Simulation summary

(001) Ag₂Te₃ surface (No. 71), 14.9 Å slab; GGA-PBEsol; surface energy: 0.23 J/m²
(110) AuCu₂Zn surface (No. 47), 17.4 Å slab; r2SCAN+SOC (remark: doubtful: it includes the strain energy of another functional's geometry); surface energy: 1.18 J/m²
Sc5BiSe4 (Immm), (010) surface, 8.3 Å film; r2SCAN+SOC; surface energy: 0.42 J/m²
(101) VCu₂ surface (No. 139), 9.8 Å slab; r2SCAN+D3(BJ)-ATM; surface energy: 2.57 J/m²
(100) Pb₄SSe₃ surface (No. 11), 8.6 Å slab; r2SCAN meta-GGA; surface energy: 0.28 J/m²
Ta6W5Mo (Immm), (010) surface, 6.8 Å film; r2SCAN meta-GGA; surface energy: 3.17 J/m²
(11-20) Y₂LuScO₆ surface (No. 187), 7.2 Å slab; r2SCAN+D3(BJ)-ATM; surface energy: 1.49 J/m²
(110) Ba₂LaRhO₆ surface (No. 225), 12.0 Å slab; r2SCAN meta-GGA; surface energy: 1.06 J/m²